Simulation summary

Ru(0001) surface with a (2×2) overlayer of O in hcp hollows at 0.25 ML coverage, band of the skeletal bend at N bonded to two C and two Ru (mixed with the motion of the slab's own bonds; the 3rd highest in wavenumber of 3 such; one mode per cell) at the reacting site after the step Ti(NMe2)4 → Ti(NMe2)3* + NMe2*, cell area 1.0 nm² | r²SCAN+rVV10 (remark: such values missed their lab check in r2SCAN+rVV10; the product may have lower forms) | harmonic wavenumber 311 cm-1 | harmonic wavenumber with D in place of H 281 cm-1
H<sub>2</sub>O<sub>2</sub> on the (111) surface of iridium precovered with 7.8 CO species per nm², surface cell area 1.03 nm² | optB88-vdW//rev-vdW-DF2 (remark: the same calculation in rev-vdW-DF2 missed its lab check on clean surfaces) | adsorption energy (negative if bound) -0.44 eV